First-principles data

Task: estimate the HSE result for La$_5$SeP$_4$ (R-3m).
Answer: density of states within about 0.2 eV of the Fermi energy 0.201 states/eV per atom

Task: estimate the r²SCAN result for ordered Sn$_{0.5}$Si$_{3.5}$C (Cm) (ε$_{biax}$ = -1.6% in the (001) plane).
Answer: density of states within about 0.2 eV of the Fermi energy 0.037 states/eV per atom, elastic strain energy 6.737 meV/atom and mean biaxial stress (tension positive) -4.002 GPa

Q: What does DFT-LDA give for TiNb$_2$Al (P4$_2$/mmc)?
A: The density of states within about 0.2 eV of the Fermi energy is 1.343 states/eV per atom.

Task: estimate the r²SCAN result for CuAg$_2$Sn$_4$ (C2/m).
Answer: density of states within about 0.2 eV of the Fermi energy 0.345 states/eV per atom, Voigt–Reuss–Hill shear modulus 20.66 GPa, E$_{VRH}$ 56.32 GPa, Poisson's ratio (Voigt–Reuss–Hill average) 0.363, longitudinal sound velocity v$_l$ (polycrystalline) 3.444 km s⁻¹ and transverse elastic wave velocity in the polycrystal 1.598 km s⁻¹

Task: estimate the DFT-LDA result for PbSnHgSe$_3$ (Imm2).
Answer: density of states within about 0.2 eV of the Fermi energy 0.223 states/eV per atom

Task: estimate the AM05 result for LaTiAl$_2$O$_6$ (P4/mmm).
Answer: density of states within about 0.2 eV of the Fermi energy 0.280 states/eV per atom, DOS spin polarization near E$_F$ 99.61 % and largest local magnetic moment (spin contribution) 1.039 μ_B

Q: What does DFT-LDA give for Ba$_2$Au$_5$BiSb$_2$ (P-4m2)?
A: The density of states within about 0.2 eV of the Fermi energy is 0.418 states/eV per atom.

Q: What does AM05 give for SrPdPb$_3$ (I4mm) (lattice fixed to that of SrPdSn$_3$) (remark: doubtful)?
A: The density of states within about 0.2 eV of the Fermi energy is 0.318 states/eV per atom.

Task: estimate the r2SCAN+rVV10 result for HfPt$_2$P$_2$ (P-3m1).
Answer: density of states within about 0.2 eV of the Fermi energy 0.442 states/eV per atom

Q: What does TASK give for TiCo$_3$B$_2$ (P6/mmm)?
A: The density of states within about 0.2 eV of the Fermi energy is 0.441 states/eV per atom, the DOS spin polarization near E$_F$ is 19.19 % and the largest local magnetic moment (spin contribution) is 0.451 μ_B.

Task: estimate the LAK result for Sc$_5$IrIn$_4$ (P4/mmm) (ε$_{biax}$ = -1% in the (001) plane).
Answer: density of states within about 0.2 eV of the Fermi energy 0.773 states/eV per atom

Task: estimate the r²SCAN result for Y$_3$Ru$_2$Zn$_4$ (C2/m) (ε$_{biax}$ = +3% in the (001) plane).
Answer: density of states within about 0.2 eV of the Fermi energy 0.622 states/eV per atom, elastic strain energy 12.67 meV/atom and mean biaxial stress (tension positive) 3.465 GPa

Q: What does r²SCAN give for L10 NiPd (P4/mmm)?
A: The density of states within about 0.2 eV of the Fermi energy is 1.309 states/eV per atom, the mean magnitude of the group velocity on the Fermi surface is 3.046 10⁵ m/s, the DOS spin polarization near E$_F$ is -79.12 % and the largest local magnetic moment (spin contribution) is 0.899 μ_B.

Task: estimate the GGA-PBEsol result for Ti$_5$WCo$_4$ (P4/mmm).
Answer: density of states within about 0.2 eV of the Fermi energy 1.021 states/eV per atom

Q: What does revTPSS give for LaCoC$_2$ (P4/nmm) (lattice fixed to that of ScCoC$_2$)?
A: The density of states within about 0.2 eV of the Fermi energy is 0.372 states/eV per atom.

Q: What does GGA-PBEsol give for NiRh7Pd2 (C2) (+0.8% biaxial strain in the (001) plane)?
A: The density of states within about 0.2 eV of the Fermi energy is 1.622 states/eV per atom, the DOS spin polarization near E$_F$ is -1.34 %, the largest local magnetic moment (spin contribution) is 0.311 μ_B, the elastic strain energy is 2.855 meV/atom and the mean biaxial stress (tension positive) is 4.067 GPa.

Q: What does GGA-PBEsol give for quaternary Heusler CrFeCoGe (F-43m) ((001) plane strained biaxially by +1.6%, remaining dimensions unchanged)?
A: The density of states within about 0.2 eV of the Fermi energy is 0.765 states/eV per atom, the mean magnitude of the group velocity on the Fermi surface is 1.353 10⁵ m/s, the DOS spin polarization near E$_F$ is 97.52 %, the largest local magnetic moment (spin contribution) is 1.743 μ_B, the magneto-crystalline anisotropy energy per atom (positive values indicate an easy axis) is -0.008 meV/atom and the MAE density (easy axis if positive) is -0.117 MJ/m³.

Q: What does DFT-LDA give for ordered Hf$_{0.5}$Ti$_{0.5}$S$_{1.5}$Se$_{0.5}$ (Pm)?
A: The density of states within about 0.2 eV of the Fermi energy is 0.085 states/eV per atom.

Q: What does r2SCAN-L give for bcc Cr?
A: The density of states within about 0.2 eV of the Fermi energy is 0.683 states/eV per atom and the mean magnitude of the group velocity on the Fermi surface is 5.308 10⁵ m/s.

Task: estimate the r2SCAN+D3(BJ)+SOC result for Mg3Lu4Al (P4/mmm) (-1.2% biaxial strain in the (001) plane).
Answer: density of states within about 0.2 eV of the Fermi energy 0.720 states/eV per atom, elastic strain energy 1.344 meV/atom and mean biaxial stress (tension positive) -0.668 GPa

Task: estimate the r2SCAN+SOC result for Ca$_2$ReO$_4$ (I4/mmm) (lattice fixed to that of Ca$_2$MnO$_4$).
Answer: density of states within about 0.2 eV of the Fermi energy 0.220 states/eV per atom

Task: estimate the SG4 result for VTe$_3$ (Cmcm) (under an applied pressure of 0.5 GPa).
Answer: density of states within about 0.2 eV of the Fermi energy 0.517 states/eV per atom

Q: What does GGA-PBEsol give for MgCoSn$_2$ (Cmcm) (lattice fixed to that of MgIrSn$_2$)?
A: The density of states within about 0.2 eV of the Fermi energy is 0.449 states/eV per atom.

Q: What does r²SCAN give for VRh (Cmmm)?
A: The density of states within about 0.2 eV of the Fermi energy is 0.598 states/eV per atom and the mean magnitude of the group velocity on the Fermi surface is 3.103 10⁵ m/s.

Task: estimate the r²SCAN result for Mn$_3$Ge (Pm-3n) (lattice fixed to that of Mo$_3$Ge).
Answer: density of states within about 0.2 eV of the Fermi energy 0.545 states/eV per atom, DOS spin polarization near E$_F$ -49.80 %, Voigt–Reuss–Hill shear modulus 45.62 GPa, E$_{VRH}$ 115.5 GPa, elastic tensor component C$_{11}$ 189.1 GPa and elastic tensor component C$_{12}$ 28.76 GPa

Task: estimate the GGA-PBEsol result for IrNi$_5$ (C2/m) (under uniaxial strain of +1.6% in the [001] direction).
Answer: density of states within about 0.2 eV of the Fermi energy 1.747 states/eV per atom, DOS spin polarization near E$_F$ -33.15 %, largest local magnetic moment (spin contribution) 0.593 μ_B, elastic strain energy 2.376 meV/atom and uniaxial tensile stress (negative in compression) 4.277 GPa

Q: What does DFT-LDA give for Te$_3$Se$_4$ (C2/m) (under an applied pressure of 4.5 GPa) (remark: doubtful: it relaxed to a cell whose proportions differ from the given one's by over 8%)?
A: The density of states within about 0.2 eV of the Fermi energy is 0.433 states/eV per atom.

Q: What does DFT-LDA give for AgCo$_2$SbTe$_4$ (I-42m)?
A: The density of states within about 0.2 eV of the Fermi energy is 0.846 states/eV per atom.

Q: What does WC give for Heusler VCo$_2$Si?
A: The density of states within about 0.2 eV of the Fermi energy is 1.135 states/eV per atom, the mean magnitude of the group velocity on the Fermi surface is 1.810 10⁵ m/s, the DOS spin polarization near E$_F$ is 18.38 % and the largest local magnetic moment (spin contribution) is 0.990 μ_B.

Q: What does GGA-PBEsol give for GaBiSe$_2$ (R-3m) (lattice fixed to that of GaBiTe$_2$)?
A: The density of states within about 0.2 eV of the Fermi energy is 0.020 states/eV per atom.

Q: What does HSE give for Hf4TiW (Amm2)?
A: The density of states within about 0.2 eV of the Fermi energy is 0.780 states/eV per atom.

Q: What does PBEsol+SOC give for FeRh$_4$AgGa$_2$ (P4/mmm)?
A: The density of states within about 0.2 eV of the Fermi energy is 0.513 states/eV per atom, the largest local magnetic moment (spin contribution) is 3.164 μ_B and the largest absolute orbital contribution to an atom's magnetic moment is 0.066 μ_B.